Computed values

Mg3ZnCd (space group Imm2) (at 1.5 GPa) was studied in DFT (r2SCAN), where its N(E) within ~0.2 eV of EF equals 0.273 states/eV per atom.
In4AlAs2NSb2 (space group Cm) was studied in hybrid DFT (HSE06) (remark: doubtful: it includes the strain energy of another functional's geometry), where its ΔHf equals -0.1 eV atom⁻¹.
CrSnO2 (space group P63/mmc) was studied in DFT (r2SCAN) (remark: without LO-TO splitting), where its highest phonon wavenumber at q = 0 (without LO–TO splitting) equals 588 cm⁻¹.
Within LDA+U, W2CrSe4Te2 (space group P3m1) (-2.4% uniaxial strain along [0001]) (remark: not the ground state; doubtful) is found to have a calculated VBM–CBM gap of 0.7 eV.
Within DFT (PBEsol), HfCuSi2 (space group P4/nmm) (+2.4% biaxial strain in the (001) plane) (remark: without LO-TO splitting) is found to have a highest phonon wavenumber at q = 0 (without LO–TO splitting) of 346 cm⁻¹.
Within hybrid DFT (HSE06), ordered Sr0.5Ca0.5Al2O4 (space group Pm) (remark: doubtful) is found to have a harmonic mean of the directional hole effective masses of 1.001 mₑ.
Within hybrid DFT (HSE06), CaZn2GaSi (space group I-4m2) (remark: without LO-TO splitting) is found to have a highest phonon wavenumber at q = 0 (without LO–TO splitting) of 237 cm⁻¹.
Within DFT (r2SCAN), Ga5N2PAs2 (space group R3m) (on the lattice of Al5N2PAs2) is found to have a N(E) within ~0.2 eV of EF of 0.069 states/eV per atom.
Ti3Si4C7 (space group R3m) (-1% biaxial strain parallel to (10-10)) was studied in BEEF-vdW, where its cell volume per atom equals 11 A^3/atom.
GePTe3 (space group R-3) (+3% biaxial strain in the (0001) plane, other dimensions held) was studied in rVV10, where its ΔE vs. the undeformed cell equals 12.67 meV per atom and its ⟨σ∥⟩ (tension positive) equals 2.024 GPa.
Within DFT (r2SCAN), ordered Mg0.8Zn0.2S (space group I-4m2) is found to have a crystal density of 2.443 g cm⁻³, a nearest-neighbor distance averaged over all atoms of 2.417 Å, a unit-cell parameter a of 3.953 Å, a lattice parameter c of 28.09 Å and a mean S-site bond distance (CN = 4) of 2.425 Å.
Within hybrid DFT (HSE06), TiSi4C5 (space group P3m1) is found to have a calculated VBM–CBM gap of 1.7 eV.
Within DFT (r2SCAN), WCo3In2 (space group P4/mmm) is found to have a lowest zone-center optical phonon frequency (negative if imaginary) of 80.87 cm⁻¹.
Ti3S3SeTe2 (space group P31m) was studied in r²SCAN+D3(BJ)-ATM, where its cell volume per atom equals 23 A^3/atom.
Within hybrid DFT (HSE06), YCuZnAl (space group R3m) is found to have a N(E) within ~0.2 eV of EF of 0.411 states/eV per atom and an avg. Fermi velocity vF of 6.315 10⁵ m/s.
Within optPBE-vdW, ZrVBr6 (space group P-31m) is found to have a highest spin moment of any atom of 2.396 μ_B.
Within r²SCAN+SOC, CrCu3 (space group Fm-3m) (remark: not the ground state) is found to have a N(E) within ~0.2 eV of EF of 0.385 states/eV per atom, a highest spin moment of any atom of 3.587 μ_B and a maximum on-site orbital magnetic moment (absolute value) of 0.019 μ_B.
Na2BrCl (space group Cmmm) was studied in AM05 (remark: doubtful: the cell and its end members may not have kept one structure), where its ΔH_mix relative to NaBr (P42/mnm) and NaCl (P42/mnm) equals 1.331 meV per atom.
Within DFT (PBEsol), TlCdRhI6 (space group P312) is found to have a lowest zone-center optical phonon frequency (negative if imaginary) of 10.38 cm⁻¹.
InAl4As3P2 (space group Imm2) was studied in LAK (remark: doubtful: it includes the strain energy of another functional's geometry), where its ΔHf equals -0.6 eV atom⁻¹.
BiSe2 (space group P-1) was studied in rVV10, where its unit-cell parameter a equals 4.246 Å, its b lattice parameter equals 5.906 Å, its lattice parameter c equals 7.909 Å, its crystal density equals 6.617 g cm⁻³ and its nearest-neighbor distance averaged over all atoms equals 2.677 Å.
SnPbGe4S2Te4 (space group Cm) was studied in PET-OMAD-S (machine-learned potential) (remark: without LO-TO splitting), where its highest phonon wavenumber at q = 0 (without LO–TO splitting) equals 195 cm⁻¹.
Ta5Mo3 (space group Cmmm) was studied in DFT (PBEsol), where its electron-phonon resistivity at 300 K equals 9 micro-ohm cm.
Within DFT (r2SCAN), ordered LaSn0.25Ge0.75 (space group Cm) (-1% biaxial strain parallel to (010)) is found to have a unit-cell parameter a of 9.312 Å, a b lattice parameter of 8.470 Å, a lattice parameter c of 6.153 Å, a crystal density of 6.599 g cm⁻³, a nearest-neighbor distance averaged over all atoms of 2.967 Å and a minimum distance from Sn to its nearest neighbors of 2.855 Å.
Within DFT (r2SCAN), ilmenite-type LiNbO3 (+1% (0001) biaxial strain, out-of-plane dimension fixed) is found to have a lowest zone-center optical phonon frequency (negative if imaginary) of 171.0 cm⁻¹, an ε∞ (isotropic average) of 4.135, a n_avg (long-wavelength limit, mean over directions) of 2.034 and a ne − no of -0.393. Experiment gives unstrained LiNbO3 (R3c) an electronic permittivity of 4.5 (single crystal, at 1060 nm, square of refractive index at 1.06 um), a refractive index of 2.2 (at 1060 nm, 298 K) and a size of the birefringence of 0.09 (single crystal, at 589 nm).
ordered MgPbS0.5Se1.5 (space group P3m1) (using the Mg2Hg2SSe3 cell parameters) was studied in SCAN, where its calculated VBM–CBM gap equals 0.7 eV.
Within hybrid DFT (HSE06), Pb3ZnSeTe3 (space group Amm2) is found to have a ΔHf of -0.5 eV atom⁻¹.
Within BEEF-vdW, NbFeCoSi (space group F-43m) is found to have a cell volume per atom of 13 A^3/atom.
Within HSE03, ZnCd3SSe2Te (space group Cm) (+3% uniaxial strain along [010]) is found to have a cell volume per atom of 28 A^3/atom.
Within r²SCAN+D4, Li2AgAsS4 (space group I-42m) is found to have a cell volume per atom of 20 A^3/atom.
SiS2 (space group Pna2_1) was studied in DFT (PBEsol), where its lowest zone-center optical phonon frequency (negative if imaginary) equals 87.60 cm⁻¹, its κl,avg (300 K) equals 4.998 W/m-K and its average κL at 300 K (isotopically pure) equals 5.040 W/m-K.
VNi2Si2 (space group P4/mbm) was studied in hybrid DFT (HSE06), where its calculated VBM–CBM gap equals 0.0 eV.